DFT results

crystal, symmetry, system, functional, remark, result, experiment
SrPtWO6, P312, -, BEEF-vdW, -, computed band gap 1.84 eV, -
rhombohedral B6Ge, "R-3m, no. 166", -, DFT-HSE06, -, N(E) within ~0.4 eV of E_F 0.075 states/eV per atom; modulus of rigidity (Hill average) 97.46 GPa; VRH Young's modulus 245.4 GPa; elastic constant C11 427.1 GPa; elastic constant C12 110.9 GPa; elastic constant C13 61.04 GPa, -
tetragonal GaB2N2P, "I-4m2, no. 119", -, DFT (LDA), -, heat of formation -0.52 eV/atom, -
tetragonal LaLuScCd3, "I4/mmm, no. 139", same cell size and shape as LaLuScAg3, MACE-MPA-0 (machine-learned potential), without LO-TO splitting, top zone-centre optical mode 184 cm⁻¹, -
Ga2AlBN4, P-42m, +2.25% shear strain between [100] and [001], DFT-r2SCAN, -, energy relative to the unstrained structure 3.027 meV/atom; stress in shear 4.447 GPa, -
tetragonal Y4RuCo, "I422, no. 97", -, HSE03, -, computed band gap 0.00 eV, -
cubic AlN, "F-43m, no. 216", -1% [110] uniaxial strain, optB88-vdW, -, energy relative to the unstrained structure 1.087 meV/atom; tension-positive uniaxial stress -3.321 GPa, -
LuInGa, P-6m2, -, BEEF-vdW, -, atomic volume 22.5 A^3/atom, -
L10 VIr, "P4/mmm, no. 123", "(100) biaxial strain, ε = +1%", DFT-r2SCAN, -, lattice constant c 3.676 angstrom; ρ_calc 14.60 g/cm^3; mean NN distance 2.672 angstrom; minimum first-shell distance around Ir 2.672 angstrom; largest Ir–ligand distance in the first coordination shell 2.765 angstrom; relative change in the (100) interplanar spacing -0.630 %, "unstrained VIr (tetragonally distorted CsCl type, P4/mmm): a = 2.74, c = 3.68 Å"
Fr2SeS2, Cmc21, -, PET-MAD-S 1.6+D3(BJ) (machine-learned potential), -, polycrystalline shear wave velocity 1.075 km s⁻¹; Debye temperature Θ_D from the average sound velocity 107.5 K, -
monoclinic YScAg4, "C2/m, no. 12", -, DFT-HSE06, -, N(E) within ~0.2 eV of E_F 0.331 states/eV per atom, -
Al4PN2Sb, Pm, -, DFT-PBEsol, without LO-TO splitting, top zone-centre optical mode 661 cm⁻¹, -